Computed values

At the MACE-MPA-0 (machine-learned potential) level, a neutral Ga-on-Al antisite (site 2 of 2) in InGaAl2O6 (R3) (40-atom cell, from the pure elements) shows a formation enthalpy of 2.8 eV.
At the PBE+D3(BJ) level, neutral $\mathrm{v_{Li}}$ (site 2 of 2) in Li$_2$Zn (Cm) (27-atom host supercell, Zn-rich regime) (remark: doubtful: it includes the strain energy of another functional's geometry) shows a formation enthalpy of 0.8 eV.